a mean-field microkinetic model on optB88-vdW//rev-vdW-DF2 (worse than guessing on published processes) gives thermal ALD of IrSi on Si-terminated IrSi(011) (b < a < c setting) using sequential IrF₆, SiH₄ and H₂ pulses (doses: 10 Pa for 2 s then 100 Pa for 10 s then 100 Pa for 10 s, with 5 s purges) (remark: this model missed its lab check; saturation is unsure, as dense layers rebuild the surface; self-limited growth, off the film's composition; the amount may depend on the film's assumed reach) a net Ir atom uptake per ALD cycle at 400 °C of 16 atoms/nm² and a net Si atom uptake per ALD cycle at 400 °C of 27 atoms/nm².
r2SCAN+rVV10 predicts that the reaction [S]* + Ru(tmm)(CO)3 → [S]Ru(tmm)(CO)2* + CO (Ru(tmm)(CO)3 = tricarbonyl(trimethylenemethane)ruthenium) at a full inhibitor layer of butanethiol (bound by BuSH → C4H9* + S* + ½ H2; 2.7 per nm²), less one molecule per cell, on pristine W(110) (lateral cell area: 1.48 nm²) (remark: not checked against measurements; other bonds change too) has a reaction energy to the adsorbed products, relative to the separated reactants of -2.52 eV.
B2GP-PLYP-D3(BJ)//ωB97X-D3(BJ) gives the gas-phase dissociative electron attachment e⁻ + Hf(SiMe3)Cl3 → HfCl3 + SiMe3⁻ (remark: not checked against measurements) a thermochemical reaction threshold ΔE(0 K) of 2.03 eV.
harmonic transition-state theory on rev-vdW-DF2 gives the reaction Ru(acac)2* → Ru(acac)* + acac* on Ru/Si-terminated CsCl-type RuSi(110) (acac: acetylacetonate) (remark: this method missed its lab check on barriers; the surface itself rearranges; DFT didn't follow the whole path) a log10(k_1/s⁻¹), forward step, T = 200 °C of 2.4, a log10(k_1/s⁻¹), forward step, T = 300 °C of 4.2, a log10(k_1/s⁻¹), forward step, T = 400 °C of 5.4 and a log10 k_b (s⁻¹ per site, unit coverages) at 300 °C of 6.8.
PBEsol ΔSCF on r2SCAN+rVV10 geometries predicts that a B atom (bonded to 3 Cl, and to N of the surface) of intact adsorbed BCl3 on bare TiN(100) (coverage 0.86 per nm²) (remark: not checked against measurements) has a shift in B 1s core ionisation energy (binding energy plus adsorbate-free surface work function) relative to boron attached to 3 Cl in BCl₃ gas of -4.16 eV.
RPBE//rev-vdW-DF2 gives the reaction Ru(CO)4* → Ru(CO)3* + CO* on Al-terminated RuAl(100) (remark: it probably has a faster way to split) an activation barrier relative to the adsorbed reactant of 0.03 eV and a saddle-point energy with respect to the gaseous reactant of -1.94 eV.
RPBE at r2SCAN's lattice gives C on O's site next to Hf on Al's site in alpha-Al2O3 in R-3c (charge +1, C1 symmetry) a length of the defect's C-O bond of 1.722 Å.
r²SCAN gives the Σ19 (331) twin boundary in B20 CoSi (remark: r2SCAN probably overstates its magnetism; the boundary was relaxed in a higher electronic state) a maximum interstitial hole radius (hole center to nearest nucleus) of 1.98 Å.